We ran optB88-vdW on a Bi_Se center (next to 3 Ta) in HfTaS₂Se₂ (space group #8) (1/12 substitution) (remark: doubtful: it includes the strain energy of another functional's geometry) and found that its substitution energy is 2.19 eV. When a Sb_Nb center (site 2 of 2) in Ca₂Nb₃O₈ (space group #12) (1/6 substitution) is calculated with MACE-MPA-0 (machine-learned potential), the substitution energy is 3.31 eV. We ran r²SCAN on a Mo_Zr center in ZrNbRu₂ (space group #123) (1/8 substitution) and found that its substitution energy is 1.00 eV. When a Re_Al center (4-fold site) in rhombohedral aluminum carbide (1/28 substitution) is calculated with r²SCAN+D3(BJ), the substitution energy is 4.22 eV. When Hf substituting for Sc in Sc2CrSbO8 (space group Cmmm) (1 in 8) is calculated with HSE (remark: doubtful: it includes the strain energy of another functional's geometry), the substitution energy is -2.14 eV. We ran MACE-MPA-0 (machine-learned potential) on an As_Hg center in cinnabar mercury telluride (1/12 substitution) and found that its substitution energy is 0.57 eV. We ran GGA-PBEsol on S substituting for P (4-fold site) in Sr2MnPt7P3 (space group F222) (1 in 6) and found that its substitution energy is -0.01 eV. When a S_Se center in zinc-blende mercury selenide (1/27 substitution) is calculated with r²SCAN+SOC (remark: doubtful: it includes the strain energy of another functional's geometry), the substitution energy is 0.09 eV. We ran N12 on an Al_Zn center in CaZnF₅ (space group #15) (1/4 substitution) (remark: doubtful: it includes the strain energy of another functional's geometry) and found that its substitution energy is -8.05 eV. We ran mBEEF on N substituting for Te (12-fold site) in Pd20Te7 (space group R-3) (1 in 7) (remark: doubtful: it includes the strain energy of another functional's geometry) and found that its substitution energy is 4.71 eV. We ran r²SCAN on a Sb_Ge center in Pt₃Ge₂Si₂ (space group #2) (1/10 substitution) and found that its substitution energy is 0.41 eV. When a Sc_Ti center in TiAuAl (space group #216) (1/8 substitution) is calculated with r²SCAN, the substitution energy is -0.29 eV. When a Ge_Sb center in La₃Co₃Sb (space group #176) (1/4 substitution) is calculated with r²SCAN+rVV10 (remark: doubtful: the cells may differ in a second way, such as a distortion that only some of them made, so their differences needn't come from the stated change), the substitution energy is 0.93 eV. We ran r²SCAN+rVV10 on a Fe_Ta center in cubic double perovskite strontium aluminum tantalate (1/4 substitution) and found that its substitution energy is 7.55 eV. When Ga substituting for In in Ba2In2O5 (space group C2/m) (1 in 8) is calculated with r²SCAN, the substitution energy is -0.67 eV. When a Sn_Al center in LaAg₆Al₂ (space group #123) (1/8 substitution) is calculated with r²SCAN+SOC (remark: doubtful: it includes the strain energy of another functional's geometry), the substitution energy is -0.21 eV.